Computed values

a supported 4-atom Bi cluster on hydroxylated m-HfO2(-111) bearing 2.3 terminal and 2.3 bridging OH groups per square nanometre (unreacted with the surface) was studied in r²SCAN+rVV10 (remark: this method missed its lab check; the flat form isn't level), where its energy change on going from the flat-lying to the heaped or upright form equals -1.00 eV.

Within optB88-vdW//rev-vdW-DF2, the reaction Ni(dmap)* → Ni* + dmap* on Ni/Si-terminated NiSi(111) precovered with 10.4 O per nm² (1.16 nm² cell, dmap: 1-dimethylamino-2-propoxide) (remark: the same calculation in rev-vdW-DF2 missed its lab check on clean surfaces' barriers; the surface itself rearranges; the layer rearranges into a lower form than its reference; an adsorbed atom has sunk below the surface; the layer has a lower arrangement that the search missed; the search may have missed a lower arrangement of the layer; may include a further rebuilding of the surface; only an estimate, as no saddle converged) is found to have a reverse Ea relative to isolated adsorbed products of 1.17 eV.

Within transition-state theory with Eckart tunneling on ωB97M-V//ωB97X-D3(BJ), the gas-phase protolysis Rh(CH2CHCH2)3 + HBr → Rh(CH2CHCH2)2Br + CH3CHCH2 (remark: this method missed its lab check on rates) is found to have a log10 of the high-pressure-limit rate constant (cm³ molecule⁻¹ s⁻¹) at 100 °C of -18.0, a log10 of the high-pressure-limit rate constant (cm³ molecule⁻¹ s⁻¹) at 200 °C of -17.1, a log10 of the high-pressure-limit rate constant (cm³ molecule⁻¹ s⁻¹) at 300 °C of -16.5 and a log10 of the high-pressure-limit rate constant (cm³ molecule⁻¹ s⁻¹) at 400 °C of -16.1.

Within RPBE on r²SCAN geometries, a knocked-on aluminum atom in AlF3 (aluminium fluoride) (α-AlF3 structure, bonded to 6 F, 176-atom supercell at 0 K, recoil about 3° from [10-10] and 40° from the nearest bond direction, passing 1.1 Å from the F atom 1.4 Å ahead, single trajectory at a 81 eV recoil) (remark: not checked against measurements) is found to have a trajectory maximum of E_pot − E_pot(perfect crystal) of 48.13 eV.